With r²SCAN+rVV10, we obtain for a perovskite cell of 8 CaTiO3 units with 6 of its titanium atoms replaced by hafnium (single SQS, zero stress, space group P1) (remark: not checked against measurements) a largest displacement of O from its ideal site of 0.67 Å. Calculations on the dissociation of IrO⁺ into Ir and O⁺ in the gas phase with ωB97M-V//ωB97X-D3(BJ) (remark: not checked against measurements; includes a large, rough spin-orbit shift) yield a dissociation energy at 0 K of 8.96 eV. Calculations on (La + F)-doped rutile TiO2 (8-f.u. cell, 1 Ti replaced with La, 1 O replaced with F) (lowest-energy arrangement identified, unstressed, P1, a ≤ b in the ideal rutile setting, single-domain constant-strain response at 0 K) with r²SCAN+rVV10 with PBEsol's Born charges and ε∞ (remark: this method missed its lab check; the rutile cell is partly reconstructed; the cell is polar, so this may be a frozen ferroelectric's response; undoped rutile TiO2 comes out much too soft) yield a mean static permittivity of 39.1, a static permittivity along a of 32.2, a static permittivity along b of 33.1 and a static permittivity along c of 51.9. Calculations on the gas-phase dissociative ionization e⁻ + Co(CO)2(NO)(NCMe) → Co(CO)2(NO)⁺ + MeCN + 2 e⁻ (NCMe: acetonitrile) with B2GP-PLYP-D3(BJ)//ωB97X-D3(BJ) (remark: not checked against measurements) yield a thermochemical threshold energy at 0 K of 8.39 eV. With r²SCAN+rVV10, we obtain for Pca2_1 Hf0.5Zr0.5O2:(Ga,Sc) with 3.12% Ga and 3.12% Sc on the cation sublattice and 1.56% charge-compensating V_O on the O sublattice (σ = 0, one Hf15Zr15GaScO63 SQS supercell, coherent polarization reversal with polar/spacer layer exchange) (remark: the band's highest image may be no saddle; another path to the same state is lower) a volume per cation site (at the transition state) of 36.34 Å³ and a calculated band gap (at the transition state) of 4.0 eV. With scalar-relativistic r²SCAN, we obtain for a two-atom system of uncharged H and Hg in free space (lowest-energy state found, classical scattering from the repulsive branch, as a function of c.m. collision energy) (remark: not checked against measurements) a momentum-transfer cross section (at 100 eV) of 1.23 Å², a momentum-transfer cross section (at 300 eV) of 0.613 Å², a momentum-transfer cross section (at 1000 eV) of 0.239 Å² and a momentum-transfer cross section (at 3000 eV) of 0.0878 Å². Calculations on copper at an interstitial site in ordered In0.75Al0.25As (P-43m) (atomically ordered alloy) with r²SCAN+rVV10 with HSE06 band edges (remark: a lower state may be missing) yield a highest stable charge of 1 e and a lowest stable charge of 0.00 e. With optB88-vdW//r²SCAN+rVV10, we obtain for the reaction HfCl4 → HfCl3* + Cl* at a full inhibitor layer of butanethiol (bound by BuSH + OH* → C4H9S* + H2O; 5.7 per nm²), less one molecule per cell, on wz-CoO(0001) with 5.7 bridging OH nm⁻², as a model of the native oxide on cobalt (lateral cell area: 1.40 nm²) (remark: not checked against measurements; in the adsorbed product the ligand only bridges to the surface; other bonds change too; this method nearly closes the oxide's gap) a reaction energy (from the separated reactants to the adsorbed products) of -0.88 eV. Calculations on CH3CH(CH3)NC(CH3)(O)NCH(CH3)CH3 adsorbed on Co(0001) with rev-vdW-DF2 yield a shortest bond from adsorbate N to surface Co of 2.02 Å, a shortest bond from adsorbate O to surface Co of 2.02 Å, a longest C-C bond length within the adsorbate of 1.53 Å, a longest C-N bond length within the adsorbate of 1.49 Å and a C-O bond length within the adsorbate of 1.47 Å. Calculations on the reaction Zn(dmap)* → Zn* + dmap* on Ni(111) (dmap: 1-dimethylamino-2-propoxide) with r²SCAN+rVV10//rev-vdW-DF2 (remark: the same calculation in rev-vdW-DF2 missed its lab check) yield an activation barrier from the adsorbed reactant of 0.70 eV. With rev-vdW-DF2, we obtain for a 5-layer stack of BN in Ab Ba Ab Ba Ab stacking (stacking listed bottom to top, anions in uppercase) (remark: not checked against measurements) a mean electrostatic potential at layer 2's atoms minus layer 1's (from the bottom) of 28.6 mV, a mean electrostatic potential at layer 3's atoms minus layer 2's (from the bottom) of 1.6 mV, a mean electrostatic potential at layer 4's atoms minus layer 3's (from the bottom) of -1.6 mV and a mean electrostatic potential at layer 5's atoms minus layer 4's (from the bottom) of -28.6 mV. Calculations on the gas-phase dissociative electron attachment e⁻ + LaCl2(NHMe) → LaCl(NHMe)⁻ + Cl with B2GP-PLYP-D3(BJ)//ωB97X-D3(BJ) (remark: not checked against measurements) yield a thermochemical threshold energy at 0 K of 4.45 eV. Calculations on F migration by the interstitial mechanism in Ni3Al (Pm-3m) with r²SCAN + harmonic transition-state theory (remark: not checked against measurements; run without spin, though r2SCAN would give the crystal moments; most of the impurity would be trapped at vacancies, so a measured diffusivity would be lower) yield a log10 of the diffusivity in m²/s (100 °C) of -13.0, a log10 of the diffusivity in m²/s (400 °C) of -10.1, a log10 of the diffusivity in m²/s (800 °C) of -8.8, an activation energy of diffusion (Arrhenius slope at 400 °C) of 0.48 eV and a log10 of the diffusion prefactor D0 in m²/s (400 °C) of -6.5. With r²SCAN ΔSCF, we obtain for a Ga atom (neighbours O at 1.83, 1.83 and 1.86 Å; H at 1.67 Å; nearest metal In at 3.02 Å; 1.67 Å from the defect) at an O vacancy holding one H (charge +1; as H on metal; the missing O was bonded to 2 In, 1 Ga and 1 Zn; nearest metals Ga at 1.7 Å, Zn at 2.0 Å, In at 2.6 Å, In at 2.9 Å and Ga at 3.2 Å) in a-InGaZnO4 at a low density of 5.53 g/cm³ (remark: not checked against measurements; a learned potential made the glass; without the cell's charged background, about 0.2 eV higher per unit of positive charge) a core-level Ga 2p binding-energy shift (relative to its element's mean in the defect-free film) of 0.62 eV. With r²SCAN + harmonic transition-state theory, we obtain for an O vacancy near the interface of amorphous Al2O3 on ZnO(11-20) (2.3 Å into the ZnO from interface 1, total charge +1, reaction: H in the O vacancy → the vacancy + H on a nearby anion) (remark: one path at one site in one model; only H's modes are counted; no tunnelling; not checked against measurements) a kinetic isotope effect on the forward rate, hydrogen over deuterium (at 125 °C) of 1.5 and a kinetic isotope effect on the forward rate, hydrogen over deuterium (at 400 °C) of 1.4. Calculations on S solute at the (11-24)[1-100] symmetrical tilt grain boundary in hcp Ru (Γ = 1/0.65 atoms/nm²) with PBEsol (remark: only its sign in r2SCAN was checked against measurements) yield a Rice-Wang change in the work of separation per solute atom (negative if embrittling) (solute at its most stable site on either fracture surface) of -2.20 eV. Calculations on Cu on Ti's site in anatase TiO2 (I41/amd) (charge -1, spin 1, about D2d symmetry) with HSE06 yield a net spin on all the Cu atoms of 1.10 electrons, a net spin on all the O atoms of 0.86 electrons and a net spin on all the Ti atoms of 0.04 electrons. With transition-state theory on rev-vdW-DF2//r²SCAN+rVV10, we obtain for MoO2Cl2 adsorbed on a full inhibitor layer of butyl(dimethylamino)dimethylsilane (bound by SiMe2(nBu)(NMe2) → SiC8H20N* + ½ H2; 2.0 per nm²), less one molecule per cell, on clean Mo(110) surface (in-plane cell area 1.54 nm², pressure of the gas 10 Pa) (remark: not checked against measurements; with estimated vibrations) a log10 of the equilibrium fractional coverage by the intact molecule, ignoring reactions (400 °C) of 0.0. Calculations on breakdown of CHCHC already adsorbed on Hf/N-terminated HfN(100) into CHC* and CH* with harmonic transition-state theory on r²SCAN+rVV10//rev-vdW-DF2 (remark: the same calculation in rev-vdW-DF2 missed its lab check on barriers; the program warned about an electronic state) yield a log10 of the forward rate constant in s⁻¹ (200 °C) of -6.7, a log10 of the forward rate constant in s⁻¹ (300 °C) of -3.2, a log10 of the forward rate constant in s⁻¹ (400 °C) of -0.7 and a log10 of the backward rate constant in s⁻¹ (300 °C, per site at unit coverages) of 2.9. Calculations on a Cl atom (bonded to Zr; one of 4 alike) of intact adsorbed ZrCl4 on dehydrated a-SiO2 surface carrying free OH groups (1.4 per nm²) alongside strained, exposed Si atoms (surface concentration Γ = 0.69 nm⁻²) with HSE06 ΔSCF on r²SCAN+rVV10 geometries (remark: not checked against measurements; one small patch, and a learned potential made the glass; the surface is metastable, as it has a lower form; at best metastable, as a reacted form is lower) yield a core-level Cl 2p3/2 binding-energy shift (relative to Cl bonded to Zr in gaseous ZrCl4) of -1.32 eV. With HSE06 on r²SCAN+rVV10 geometries, we obtain for polar orthorhombic (Pca21) Hf0.25Zr0.75O2 with Ce on 3.12% of the cation sites (stress-free, one quasi-random Zr24Hf7CeO64 cell, uniform polarization reversal with the polar and spacer layers swapping roles) (remark: not checked against measurements; may be too low, as this method's own top may lie elsewhere; another path to the same state is lower) a switching barrier of 47.2 meV per formula unit. With r²SCAN-D4//ωB97X-D3(BJ), we obtain for the gas-phase dissociation SiH(NMe2)2 → Si(NMe2)2 + H (remark: not checked against measurements) a bond dissociation energy at 0 K of 2.05 eV. Calculations on ion-pair production in the gas phase (e + RuI(CO) → CO⁺ + RuI⁻ + e) with B2GP-PLYP-D3(BJ)//ωB97X-D3(BJ) (remark: not checked against measurements; a ground state's spin is unsure) yield a thermochemical threshold energy at 0 K of 14.42 eV. With r2SCAN, we obtain for a free-standing 0.5 nm thick (100) film of CuAl2 (I4/mcm) (5 atomic planes, both surfaces truncated at the Al plane 1.09 Å above the next Al plane) a density of states at the Fermi level of 0.520 states/(eV atom).